DFT results

orthorhombic ZnSnPAs (I212121) | r²SCAN (remark: without LO-TO splitting) | highest Γ-point phonon frequency: 328 1/cm